aqueous reaction of the HF₂⁻ ion with Al(OH)₂(H₂O)–OSi(OH)₃ (a molecular model of aluminum silicate) to cleave the Al–O linkage, 3 further explicit waters, etchant at 1 mol/L, a path on which the metal first binds the new group by PBE0-D3(BJ)/SMD//B3LYP-D4 (remark: this method missed its lab check; in ωB97M-V/SMD it lies below a neighboring minimum, so is no barrier from that side; includes the metal's uptake of water; the metal may hold too few waters; forms with a further bridge, which can be much lower, were left out) -> Gibbs free energy of the fourth transition state (Al-O bond cleavage) relative to the separated reactants at 25 °C -45.7 kJ mol⁻¹
aqueous-phase Ge–Ge cleavage reaction of GeH(OH)₂-GeH₃ (a cluster model for Ge) with F⁻, 3 further explicit waters, etchant at 1 mol/L, associative path by ωB97M-V/C-PCM//B3LYP-D4 (remark: this method missed its lab check) -> free energy of the H-transfer transition state TS4 relative to the isolated reactants at 25 °C 92.4 kJ mol⁻¹, ΔG of the product complex vs. separated reactants (25 °C) 10.3 kJ mol⁻¹
the aqueous cleavage of the Si-Ge bond of SiH2(GeH3)-GeH3 (a cluster model of SiGe) by HF2⁻ with NH4⁺, 3 further explicit waters, etchant at 1 mol/L, its parts already together, associative path by LC-ωPBE-D3(BJ)/SMD//B3LYP-D4 (remark: this method missed its lab check; in ωB97M-V/SMD it lies below a neighboring minimum, so is no barrier from that side) -> free energy of the H-transfer transition state TS4 relative to the isolated reactants at 25 °C 92.4 kJ mol⁻¹
aqueous cleavage of the Si-O bond of SiF3-OSi(CH3)3 (a cluster model of a silylated oxide or low-k film) by H3PO4, 3 further explicit waters, etchant at 1 mol/L, associative path by PBE0-D3(BJ)/SMD//B3LYP-D4 (remark: this method missed its lab check) -> Gibbs free energy of the fourth transition state (Si-O bond cleavage) relative to the separated reactants at 25 °C 55.6 kJ mol⁻¹, ΔG of the product complex vs. separated reactants (25 °C) 34.8 kJ mol⁻¹
aqueous-phase Si–N bond cleavage by H2O, aided by ethylenediamine, in the SiN_x model cluster Si(NHSiH₃)₂F-NHSiH₃, 3 further explicit waters, etchant at 1 mol/L, associative path by PBE0-D3(BJ)/SMD//B3LYP-D4 (remark: this method missed its lab check) -> free-energy change at 25 °C on going from the separated reactants to the fourth transition state (in which Si–N breaks and H is transferred) 16.4 kJ mol⁻¹, ΔG of the product complex vs. separated reactants (25 °C) -19.9 kJ mol⁻¹
hydrolytic cleavage of the silicon–oxygen bond of the SiO₂ model compound SiF₃-OSi(OH)₃ facilitated by aqueous H₂SO₄, 3 further explicit waters, etchant at 1 mol/L, its parts already together, associative path by ωB97M-V/C-PCM//B3LYP-D4 (remark: this method missed its lab check; the vibrations don't confirm a saddle) -> Gibbs free energy of the fourth transition state (Si-O bond cleavage) relative to the separated reactants at 25 °C 48.5 kJ mol⁻¹
aqueous cleavage of the Si-Si bond of SiH(OSiH3)2-SiH3 (a cluster model of silicon's native oxide) by F⁻, 3 further explicit waters, etchant at 1 mol/L, associative path by r²SCAN-D4/SMD//B3LYP-D4 (remark: this method missed its lab check) -> free energy of the H-transfer transition state TS4 relative to the isolated reactants at 25 °C 40.3 kJ mol⁻¹, ΔG of the product complex vs. separated reactants (25 °C) -85.8 kJ mol⁻¹
the aqueous cleavage of the Si-C bond of SiF3-CH3 (a cluster model of a low-k organosilicate) by acid hydrolysis with H3O⁺, 3 further explicit waters, etchant at 1 mol/L, associative path by DLPNO-CCSD(T)/CBS//B3LYP-D4 plus ωB97M-V/SMD solvation (remark: this method missed its lab check; probably too high, as the hydronium must stay beside the bond) -> Gibbs energy of the fourth transition state relative to the separated reactants (Si-O forms, Si-C breaks and 3 H transfers, 25 °C) 198.6 kJ/mol, ΔG of the product complex vs. separated reactants (25 °C) -28.4 kJ mol⁻¹